Simulation summary

According to RPBE, Ag at the Σ11 (332)[1-10] symmetric tilt grain boundary in bcc Mo (1 solute atom per 0.93 nm²) (remark: the same calculation in r2SCAN missed its lab check) has a segregation energy from a substitutional site in bulk Mo (negative if bound) (most stable site) of -0.86 eV.